Relaxed structures from a DFT study of the reaction Be (adatom) + Ga (top layer) → Be (top layer) + Ga (adatom) (incorporation of an adatom) on clean GaSb(110)

They can include metastable forms and reference structures, such as a clean host or a free molecule. Learned potentials proposed many of the starting structures, and made any amorphous part.

A slab (BeGa30H12Sb30), relaxed in r2SCAN+rVV10 with the first 24 atoms held:
73
Lattice="12.9505 0 0 0 12.2098 0 0 0 25" pbc="T T F"
H 2.158 3.586 6
H 6.475 3.586 6
H 10.792 3.586 6
H 2.158 9.691 6
H 6.475 9.691 6
H 10.792 9.691 6
H 0 0.906 6.123
H 4.317 0.906 6.123
H 8.634 0.906 6.123
H 0 7.011 6.123
H 4.317 7.011 6.123
H 8.634 7.011 6.123
Ga 0 0 7.404
Ga 4.317 0 7.404
Ga 8.634 0 7.404
Sb 2.158 4.579 7.404
Sb 6.475 4.579 7.404
Sb 10.792 4.579 7.404
Ga 0 6.105 7.404
Ga 4.317 6.105 7.404
Ga 8.634 6.105 7.404
Sb 2.158 10.684 7.404
Sb 6.475 10.684 7.404
Sb 10.792 10.684 7.404
Ga 2.153 2.966 9.508
Ga 6.48 2.967 9.509
Ga 10.792 2.981 9.529
Ga 2.148 9.069 9.513
Ga 6.485 9.069 9.513
Ga 10.792 9.09 9.527
Sb 4.317 1.441 9.567
Sb 8.642 1.438 9.585
Sb 12.942 1.438 9.585
Sb 4.317 7.564 9.567
Sb 8.645 7.553 9.579
Sb 12.939 7.553 9.579
Ga 4.316 12.006 11.615
Sb 2.171 4.527 11.65
Sb 6.462 4.527 11.65
Sb 10.792 4.5 11.721
Ga 0.005 6.033 11.727
Ga 8.629 6.033 11.727
Ga 4.316 6.091 11.736
Sb 2.127 10.542 11.721
Sb 6.507 10.542 11.721
Ga 8.643 12.102 11.718
Ga 12.941 12.102 11.718
Sb 10.792 10.535 11.76
Sb 4.316 1.416 13.686
Sb 0.028 1.474 13.845
Sb 8.605 1.474 13.845
Ga 2.205 3.007 13.808
Ga 6.428 3.007 13.807
Ga 10.792 2.966 13.898
Sb 0.055 7.515 13.939
Sb 8.578 7.515 13.939
Sb 4.317 7.57 13.933
Ga 10.792 9.016 13.998
Ga 2.197 9.145 14.007
Ga 6.436 9.146 14.007
Be 4.317 5.719 15.403
Ga 0.006 11.691 15.539
Ga 8.627 11.691 15.54
Ga 8.638 5.439 15.589
Ga 12.946 5.439 15.589
Ga 4.317 12.007 15.787
Sb 2.426 4.39 16.09
Sb 6.207 4.39 16.09
Sb 10.792 4.115 16.332
Sb 10.792 10.403 16.281
Sb 2.193 10.5 16.322
Sb 6.44 10.5 16.322
Ga 4.317 2.252 16.774

A slab (BeGa30H12Sb30), relaxed in r2SCAN+rVV10 with the first 24 atoms held:
73
Lattice="12.9505 0 0 0 12.2098 0 0 0 25" pbc="T T F"
H 2.158 3.586 6
H 6.475 3.586 6
H 10.792 3.586 6
H 2.158 9.691 6
H 6.475 9.691 6
H 10.792 9.691 6
H 0 0.906 6.123
H 4.317 0.906 6.123
H 8.634 0.906 6.123
H 0 7.011 6.123
H 4.317 7.011 6.123
H 8.634 7.011 6.123
Ga 0 0 7.404
Ga 4.317 0 7.404
Ga 8.634 0 7.404
Sb 2.158 4.579 7.404
Sb 6.475 4.579 7.404
Sb 10.792 4.579 7.404
Ga 0 6.105 7.404
Ga 4.317 6.105 7.404
Ga 8.634 6.105 7.404
Sb 2.158 10.684 7.404
Sb 6.475 10.684 7.404
Sb 10.792 10.684 7.404
Ga 2.159 2.989 9.529
Ga 6.468 2.966 9.507
Ga 10.8 2.965 9.516
Ga 2.161 9.086 9.524
Ga 6.456 9.068 9.513
Ga 10.808 9.072 9.516
Sb 0.015 1.44 9.583
Sb 4.305 1.441 9.581
Sb 8.632 1.442 9.568
Sb 4.304 7.546 9.586
Sb 0.012 7.552 9.579
Sb 8.634 7.569 9.563
Sb 6.464 4.533 11.646
Ga 8.619 12.006 11.616
Sb 2.167 4.499 11.719
Sb 10.8 4.519 11.672
Ga 0.011 6.039 11.73
Ga 8.637 6.05 11.701
Sb 6.431 10.538 11.723
Sb 10.829 10.565 11.714
Ga 0.031 12.105 11.716
Ga 4.296 12.098 11.705
Ga 4.308 6.066 11.764
Sb 2.164 10.519 11.761
Sb 8.636 1.436 13.678
Sb 0.017 1.476 13.841
Sb 4.316 1.466 13.83
Ga 6.49 2.991 13.783
Ga 10.78 2.98 13.823
Sb 8.63 7.674 13.819
Ga 2.172 3.025 13.942
Sb 12.917 7.523 13.937
Sb 4.356 7.411 14.044
Ga 2.204 8.99 13.997
Ga 6.402 9.126 14.005
Ga 10.811 9.18 14.003
Ga 8.66 5.656 15.433
Be 4.248 5.498 15.54
Ga 0.003 11.7 15.539
Ga 4.3 11.695 15.535
Ga 0.121 5.45 15.589
Ga 8.62 11.976 15.726
Sb 6.482 4.369 16.091
Sb 10.705 4.242 16.201
Sb 2.32 4.236 16.302
Sb 2.153 10.392 16.28
Sb 6.491 10.499 16.311
Sb 10.755 10.517 16.326
Ga 8.312 2.242 16.743

A slab (BeGa30H12Sb30), relaxed in r2SCAN+rVV10 with the first 24 atoms held:
73
Lattice="12.9505 0 0 0 12.2098 0 0 0 25" pbc="T T F"
H 2.158 3.586 6
H 6.475 3.586 6
H 10.792 3.586 6
H 2.158 9.691 6
H 6.475 9.691 6
H 10.792 9.691 6
H 0 0.906 6.123
H 4.317 0.906 6.123
H 8.634 0.906 6.123
H 0 7.011 6.123
H 4.317 7.011 6.123
H 8.634 7.011 6.123
Ga 0 0 7.404
Ga 4.317 0 7.404
Ga 8.634 0 7.404
Sb 2.158 4.579 7.404
Sb 6.475 4.579 7.404
Sb 10.792 4.579 7.404
Ga 0 6.105 7.404
Ga 4.317 6.105 7.404
Ga 8.634 6.105 7.404
Sb 2.158 10.684 7.404
Sb 6.475 10.684 7.404
Sb 10.792 10.684 7.404
Ga 2.154 2.965 9.513
Ga 6.483 2.971 9.515
Ga 10.788 2.977 9.523
Ga 2.159 9.067 9.505
Ga 6.478 9.074 9.518
Ga 10.792 9.084 9.524
Sb 8.636 1.445 9.574
Sb 12.945 1.449 9.576
Sb 4.321 1.454 9.57
Sb 4.32 7.544 9.58
Sb 8.638 7.546 9.582
Sb 12.947 7.547 9.579
Sb 6.489 4.444 11.718
Sb 10.791 4.449 11.732
Sb 2.14 4.451 11.712
Ga 4.317 5.944 11.667
Ga 8.635 5.998 11.711
Ga 12.94 5.996 11.703
Sb 2.164 10.608 11.663
Sb 6.478 10.594 11.701
Sb 10.789 10.607 11.709
Ga 0.003 12.138 11.721
Ga 4.326 12.138 11.709
Ga 8.626 12.138 11.72
Sb 4.35 7.478 13.825
Sb 12.948 7.559 13.838
Ga 2.202 9.038 13.787
Sb 0.047 1.46 13.9
Sb 4.314 1.494 13.861
Sb 8.611 1.464 13.885
Sb 8.635 7.549 13.854
Ga 6.461 9.072 13.883
Ga 10.789 9.088 13.894
Ga 10.8 2.971 13.974
Ga 2.179 3.083 14.013
Ga 6.465 3.056 14.014
Be 4.349 5.688 15.496
Ga 8.637 11.636 15.526
Ga 12.887 11.603 15.517
Ga 4.382 11.669 15.489
Ga 8.572 5.548 15.56
Ga 0.017 5.569 15.551
Sb 2.205 10.339 16.152
Sb 10.783 4.294 16.288
Sb 6.309 4.441 16.266
Sb 2.306 4.499 16.273
Sb 6.472 10.32 16.264
Sb 10.766 10.297 16.292
Ga 3.567 7.69 16.751

A slab (BeGa30H12Sb30), relaxed in r2SCAN+rVV10 with the first 24 atoms held:
73
Lattice="12.9505 0 0 0 12.2098 0 0 0 25" pbc="T T F"
H 2.158 3.586 6
H 6.475 3.586 6
H 10.792 3.586 6
H 2.158 9.691 6
H 6.475 9.691 6
H 10.792 9.691 6
H 0 0.906 6.123
H 4.317 0.906 6.123
H 8.634 0.906 6.123
H 0 7.011 6.123
H 4.317 7.011 6.123
H 8.634 7.011 6.123
Ga 0 0 7.404
Ga 4.317 0 7.404
Ga 8.634 0 7.404
Sb 2.158 4.579 7.404
Sb 6.475 4.579 7.404
Sb 10.792 4.579 7.404
Ga 0 6.105 7.404
Ga 4.317 6.105 7.404
Ga 8.634 6.105 7.404
Sb 2.158 10.684 7.404
Sb 6.475 10.684 7.404
Sb 10.792 10.684 7.404
Ga 2.148 2.969 9.513
Ga 6.485 2.969 9.513
Ga 10.792 2.98 9.525
Ga 2.153 9.071 9.512
Ga 6.48 9.071 9.512
Ga 10.792 9.087 9.527
Sb 8.64 1.448 9.576
Sb 12.944 1.448 9.576
Sb 4.316 1.46 9.564
Sb 4.316 7.547 9.577
Sb 8.642 7.545 9.584
Sb 12.942 7.545 9.584
Ga 4.317 5.922 11.644
Sb 2.131 4.446 11.713
Sb 6.502 4.446 11.713
Sb 10.792 4.438 11.746
Ga 8.644 6 11.714
Ga 12.939 5.999 11.714
Sb 2.16 10.609 11.677
Sb 6.472 10.61 11.675
Sb 10.791 10.612 11.713
Ga 0.007 12.143 11.725
Ga 4.316 12.148 11.7
Ga 8.626 12.143 11.725
Sb 4.316 1.531 13.832
Sb 4.315 7.459 13.792
Ga 2.198 9.047 13.814
Ga 6.434 9.046 13.81
Sb 0.046 1.447 13.913
Sb 8.585 1.447 13.914
Sb 0.002 7.556 13.854
Sb 8.63 7.556 13.854
Ga 10.792 9.08 13.887
Ga 10.791 2.95 13.996
Ga 2.168 3.091 14.028
Ga 6.464 3.092 14.03
Be 4.315 5.754 15.542
Ga 8.664 11.589 15.538
Ga 12.923 11.59 15.539
Ga 4.313 11.725 15.458
Ga 0.046 5.556 15.562
Ga 8.586 5.558 15.562
Sb 2.239 10.324 16.197
Sb 6.393 10.328 16.192
Sb 10.791 4.301 16.292
Sb 2.328 4.494 16.275
Sb 6.304 4.497 16.276
Sb 10.793 10.264 16.304
Ga 4.34 8.001 16.759

A slab (BeGa30H12Sb30), relaxed in r2SCAN+rVV10 with the first 24 atoms held:
73
Lattice="12.9505 0 0 0 12.2098 0 0 0 25" pbc="T T F"
H 2.158 3.586 6
H 6.475 3.586 6
H 10.792 3.586 6
H 2.158 9.691 6
H 6.475 9.691 6
H 10.792 9.691 6
H 0 0.906 6.123
H 4.317 0.906 6.123
H 8.634 0.906 6.123
H 0 7.011 6.123
H 4.317 7.011 6.123
H 8.634 7.011 6.123
Ga 0 0 7.404
Ga 4.317 0 7.404
Ga 8.634 0 7.404
Sb 2.158 4.579 7.404
Sb 6.475 4.579 7.404
Sb 10.792 4.579 7.404
Ga 0 6.105 7.404
Ga 4.317 6.105 7.404
Ga 8.634 6.105 7.404
Sb 2.158 10.684 7.404
Sb 6.475 10.684 7.404
Sb 10.792 10.684 7.404
Ga 2.153 2.982 9.523
Ga 6.475 2.971 9.51
Ga 10.796 2.98 9.527
Ga 2.158 9.07 9.514
Ga 6.474 9.062 9.501
Ga 10.793 9.076 9.52
Sb 0.001 1.44 9.585
Sb 4.31 1.455 9.563
Sb 8.638 1.453 9.567
Sb 4.315 7.544 9.59
Sb 8.636 7.548 9.586
Sb 12.949 7.553 9.57
Sb 6.475 10.616 11.65
Sb 2.154 4.491 11.709
Sb 6.469 4.466 11.694
Sb 10.8 4.498 11.715
Ga 0.006 6.037 11.71
Ga 4.325 6.012 11.734
Ga 8.617 6.005 11.724
Sb 2.161 10.548 11.718
Sb 10.794 10.566 11.72
Ga 0.011 12.1 11.717
Ga 4.289 12.109 11.673
Ga 8.656 12.119 11.689
Sb 0.028 1.464 13.846
Sb 4.285 1.477 13.785
Sb 8.648 1.486 13.807
Ga 6.459 2.974 13.896
Ga 10.822 2.996 13.917
Sb 8.597 7.559 13.902
Sb 12.946 7.561 13.877
Ga 6.42 9.167 13.856
Ga 2.161 3.052 13.956
Sb 4.317 7.492 13.957
Ga 2.175 9.085 13.964
Ga 10.784 9.104 13.965
Ga 8.637 5.434 15.529
Ga 0.103 5.537 15.547
Be 4.343 5.562 15.468
Ga 4.249 11.725 15.482
Ga 8.671 11.718 15.491
Ga 12.948 11.682 15.533
Sb 6.341 4.258 16.195
Sb 2.349 4.381 16.227
Sb 6.456 10.505 16.219
Sb 10.858 4.246 16.274
Ga 6.4 7.328 16.269
Sb 2.152 10.392 16.3
Sb 10.784 10.401 16.302

A slab (BeGa30H12Sb30), relaxed in r2SCAN+rVV10 with the first 24 atoms held:
73
Lattice="12.9505 0 0 0 12.2098 0 0 0 25" pbc="T T F"
H 2.158 3.586 6
H 6.475 3.586 6
H 10.792 3.586 6
H 2.158 9.691 6
H 6.475 9.691 6
H 10.792 9.691 6
H 0 0.906 6.123
H 4.317 0.906 6.123
H 8.634 0.906 6.123
H 0 7.011 6.123
H 4.317 7.011 6.123
H 8.634 7.011 6.123
Ga 0 0 7.404
Ga 4.317 0 7.404
Ga 8.634 0 7.404
Sb 2.158 4.579 7.404
Sb 6.475 4.579 7.404
Sb 10.792 4.579 7.404
Ga 0 6.105 7.404
Ga 4.317 6.105 7.404
Ga 8.634 6.105 7.404
Sb 2.158 10.684 7.404
Sb 6.475 10.684 7.404
Sb 10.792 10.684 7.404
Ga 2.159 2.969 9.51
Ga 6.475 2.969 9.51
Ga 10.792 2.972 9.521
Ga 2.156 9.076 9.516
Ga 6.477 9.076 9.516
Ga 10.792 9.081 9.524
Sb -0.001 1.446 9.577
Sb 4.317 1.444 9.573
Sb 8.634 1.446 9.577
Sb 8.635 7.55 9.58
Sb 12.949 7.55 9.58
Sb 4.317 7.556 9.571
Sb 2.174 4.489 11.683
Sb 6.459 4.489 11.683
Sb 10.792 4.481 11.713
Ga 0.005 6.005 11.711
Ga 8.628 6.005 11.711
Ga 4.317 6.052 11.721
Sb 2.149 10.572 11.71
Sb 6.484 10.573 11.709
Sb 10.792 10.586 11.718
Ga 0.003 12.122 11.713
Ga 4.317 12.088 11.684
Ga 8.63 12.122 11.713
Sb 4.317 1.422 13.832
Sb 0.012 1.475 13.863
Sb 8.622 1.475 13.863
Ga 2.194 2.988 13.878
Ga 6.44 2.988 13.878
Ga 10.792 3.002 13.933
Sb 4.317 7.517 13.91
Sb 0.012 7.557 13.863
Sb 8.621 7.557 13.863
Ga 2.196 9.079 13.922
Ga 6.438 9.079 13.921
Ga 10.792 9.088 13.933
Be 4.315 5.68 15.4
Ga 4.316 11.644 15.53
Ga 0.007 11.668 15.525
Ga 8.626 11.668 15.525
Ga 8.644 5.571 15.579
Ga 12.938 5.571 15.578
Sb 2.329 4.446 16.102
Sb 6.304 4.445 16.103
Sb 10.791 4.237 16.321
Sb 2.154 10.365 16.277
Sb 6.479 10.366 16.276
Sb 10.792 10.384 16.273
Ga 4.315 4.11 18.201

A slab (BeGa30H12Sb30), relaxed in r2SCAN+rVV10 with the first 24 atoms held:
73
Lattice="12.9505 0 0 0 12.2098 0 0 0 25" pbc="T T F"
H 2.158 3.586 6
H 6.475 3.586 6
H 10.792 3.586 6
H 2.158 9.691 6
H 6.475 9.691 6
H 10.792 9.691 6
H 0 0.906 6.123
H 4.317 0.906 6.123
H 8.634 0.906 6.123
H 0 7.011 6.123
H 4.317 7.011 6.123
H 8.634 7.011 6.123
Ga 0 0 7.404
Ga 4.317 0 7.404
Ga 8.634 0 7.404
Sb 2.158 4.579 7.404
Sb 6.475 4.579 7.404
Sb 10.792 4.579 7.404
Ga 0 6.105 7.404
Ga 4.317 6.105 7.404
Ga 8.634 6.105 7.404
Sb 2.158 10.684 7.404
Sb 6.475 10.684 7.404
Sb 10.792 10.684 7.404
Ga 2.166 2.967 9.508
Ga 6.475 2.988 9.529
Ga 10.785 2.965 9.516
Ga 2.177 9.068 9.513
Ga 6.472 9.086 9.524
Ga 10.776 9.071 9.516
Sb 0.002 1.442 9.567
Sb 4.329 1.441 9.581
Sb 8.619 1.44 9.583
Sb 4.329 7.546 9.586
Sb 0 7.569 9.562
Sb 8.622 7.552 9.579
Sb 2.169 4.532 11.648
Ga 0.014 12.007 11.614
Sb 6.466 4.498 11.719
Sb 10.785 4.519 11.673
Ga 8.622 6.038 11.731
Ga 12.948 6.051 11.701
Sb 2.203 10.539 11.723
Sb 10.756 10.566 11.713
Ga 4.338 12.098 11.705
Ga 8.603 12.105 11.715
Ga 4.325 6.066 11.764
Sb 6.471 10.519 11.762
Sb 0 1.434 13.676
Sb 4.316 1.465 13.832
Sb 8.616 1.476 13.842
Ga 2.143 2.992 13.787
Ga 10.805 2.977 13.824
Sb 0.005 7.676 13.817
Ga 6.46 3.025 13.943
Sb 8.668 7.525 13.937
Sb 4.279 7.411 14.044
Ga 6.429 8.991 13.997
Ga 2.233 9.126 14.004
Ga 10.775 9.181 14.003
Ga 12.93 5.658 15.43
Be 4.382 5.497 15.54
Ga 4.33 11.695 15.537
Ga 8.63 11.7 15.539
Ga 8.511 5.452 15.589
Ga 0.016 11.973 15.723
Sb 2.151 4.367 16.095
Sb 10.882 4.247 16.199
Sb 6.313 4.235 16.302
Sb 6.48 10.394 16.28
Sb 2.141 10.495 16.312
Sb 10.83 10.517 16.326
Ga 0.296 2.249 16.741
